Simulation summary

substitutional hydrogen on an oxygen site, H_O, in amorphous indium gallium zinc oxide (In:Ga:Zn = 1:2:1), charge -1, with H bonded to Ga at 1.56 Å, In at 2.22 Å, and 2.48 Å from the nearest O
functional: r2SCAN
remark: a learned potential made the glass; this method's wavenumbers just missed their lab check
highest H vibrational frequency in the harmonic approximation: 1950 cm-1
QTAIM charge of H: -0.42 e